At the rev-vdW-DF2 level, C1 F1 O3 Rb1 Sr1 (space group P6̄m2) shows a net magnetic moment of 0.00 μB/atom.

At the HSEsol level, olivine-type Mn₂SiS₄ shows a theoretical band gap of 2.39 eV.

According to r2SCAN meta-GGA, F6 Hg1 Mg2 (space group P4₂/mnm) has a density of 5.30 g/cm³, an energy above competing phases of 46 meV/atom and a cohesive energy of 4.07 eV/atom.

At the Boltzmann equation in r²SCAN+rVV10 level, Ag2 Si1 Te4 Zn1 (space group I4̄) (temperature: 300) shows a mean lattice thermal conductivity at 300 K by the Boltzmann equation in r2SCAN of 1.11 W/(m K), a lattice thermal conductivity in its worst direction at 300 K by the Boltzmann equation in r2SCAN of 1.01 W/(m K), a ratio of the best direction's lattice thermal conductivity to the worst's at 300 K by the Boltzmann equation in r2SCAN of 1.14 and a mean width of the phonons, as a share of their frequency, in r2SCAN with dispersion forces at 300 K of 3.8 %.

At the HSEsol level, Cl6 Se1 Tl2 (space group Fm3̄m) (remark: without LO-TO splitting) shows a highest zone-center phonon frequency of 306 cm-1.

At the AMSET without the carriers' screening of phonons (r²SCAN's bands fitted to HSE06's, with spin-orbit coupling) level, ordered Mg₀.₅Zn₀.₅Te₀.₅Se₀.₅ (space group R3m) shows a mobility of holes at 600 K by AMSET of 29 cm²/(V s), a peak power factor with holes at 600 K by AMSET of 5.6 μW/(cm K²), a Seebeck coefficient with 10¹⁹ holes per cm³ at 600 K by AMSET of 318 μV/K, a peak figure of merit with holes at 600 K for an assumed lattice of 0.28, a mobility of holes at 600 K by AMSET along the second-best axis of 43 cm²/(V s) and a rate at which polar phonons scatter holes in the pure crystal at 600 K of 133.1 per ps.

At the r2SCAN meta-GGA level, Co1 Fe1 Y1 (space group Imma) shows a density of 7.00 g/cm³, an energy above competing phases of 76 meV/atom, a cohesive energy of 4.57 eV/atom and a states at Fermi level of 0.51 per eV per atom.

At the PBE0 level, Al6 Ca2 O11 (space group Pnnm) shows a static dielectric constant of 13.6.

At the r²SCAN+U level, Cu1 Ni2 O6 Te1 (space group P1) shows a volume of 10.5 Å³/atom.

At the the bands' velocities (r²SCAN, with PBEsol's spin-orbit correction) level, Mo5 Ta6 Ti1 (space group Cmmm) shows a plasma energy in r2SCAN, with any correction for spin-orbit coupling of 5.10 eV.

According to phonons at Γ and the response to a field (r²SCAN+rVV10), As1 In1 S1 Zn1 (space group R3m) has a static permittivity, as AMSET was given it of 12.3 and a polar phonon's effective energy of 33 meV.

According to r2SCAN meta-GGA, La1 Pt1 Si2 (space group Cmcm) has a bulk modulus of 124 GPa.